Calculated properties

When Cd2SnZnO4 (cadmium tin zinc oxide) (space group Imm2) is calculated with r2SCAN, the formation energy is -1.10 eV per atom.
We ran PET-OMat-S+D3(BJ) (machine-learned potential) on CuAgCdSiSe2Te2 (space group Ama2) and found that its formation energy is -0.18 eV per atom.
We ran MACE-MPA-0 (machine-learned potential) on intermetallic Mn5Tl2Al (space group I4/mmm) (remark: not the ground state; doubtful: it relaxed to a cell whose proportions differ from the given one's by over 8%) and found that its formation energy is 0.25 eV per atom.
When Ga2S7Si2 (space group C2/m) is calculated with r2SCAN, the formation energy is -0.51 eV per atom.
We ran LDA on Cu2HgSSe3Sn (space group Cm) (remark: doubtful: it includes the strain energy of another functional's geometry) and found that its formation energy is -0.28 eV per atom.
When TaWCo4 (space group P-3m1) is calculated with AM05, the formation energy is -0.15 eV per atom.
When Ta5MoSi4 (space group P4/m) is calculated with r2SCAN, the formation energy is -0.55 eV per atom.
We ran PBEsol on ZnFeCr3AlSe8 (space group R3m) (remark: not the ground state) and found that its formation energy is -0.50 eV per atom.
We ran MS0 on barium squarate (space group I4_1/amd) (remark: doubtful: it includes the strain energy of another functional's geometry) and found that its formation energy is -1.24 eV per atom.
When CdMgSSe2Zn (space group P1) (ordering with P1 symmetry, 56% of pairs unlike) is calculated with HSE06, the formation energy is -1.02 eV per atom.
We ran rev-vdW-DF2 on intermetallic Sc4LiAg3 (space group P4/mmm) (remark: doubtful: it includes the strain energy of another functional's geometry) and found that its formation energy is -0.16 eV per atom.
When Zr3TiN (zirconium titanium nitride) (space group Pm-3m) is calculated with PBEsol, the formation energy is -0.79 eV per atom.
We ran r²SCAN+rVV10 on arsenic monosulfide (space group C2/c) (remark: doubtful: it includes the strain energy of another functional's geometry) and found that its formation energy is -0.20 eV per atom. Measurements on it find a formation enthalpy of -31 kJ/mol (β, 298.15 K).
We ran PBEsol on HfTi3Sn2 (space group P-3m1) (P-3m1 order with 43% unlike pairs) and found that its formation energy is -0.34 eV per atom.
We ran RPA@PBEsol on intermetallic VAl2Fe (space group Cmme) (remark: doubtful: it includes the strain energy of another functional's geometry) and found that its formation energy is -0.11 eV per atom.
When intermetallic Rh8Cu (space group I4/mmm) is calculated with r²SCAN+rVV10, the formation energy is 0.06 eV per atom.
We ran PBEsol on intermetallic Zr6PdSn (space group P3) and found that its formation energy is -0.41 eV per atom.
When SrCuAs (strontium copper arsenide) (space group P6_3/mmc) is calculated with LDA (remark: doubtful: it includes the strain energy of another functional's geometry), the formation energy is -0.83 eV per atom.
When Sc6Ru3Au2 (space group Immm) is calculated with TM (remark: doubtful: it includes the strain energy of another functional's geometry), the formation energy is -0.50 eV per atom.
We ran SCAN on intermetallic AuZn2Pb (space group P4/mmm) and found that its formation energy is 0.03 eV per atom.
We ran revTPSS on As3GaIn7N5 (space group P3m1) (remark: doubtful: it includes the strain energy of another functional's geometry) and found that its formation energy is 0.13 eV per atom.
When GeInP (space group P3m1) is calculated with BLYP (remark: doubtful: it includes the strain energy of another functional's geometry), the formation energy is 0.12 eV per atom.
When K2SrNb2O7 (potassium strontium niobium oxide) (space group I4/mmm) is calculated with MS2, the formation energy is -2.68 eV per atom.
When TaCo2B4 (tantalum cobalt boride) (space group Immm) is calculated with SevenNet-0 (machine-learned potential), the formation energy is -0.53 eV per atom.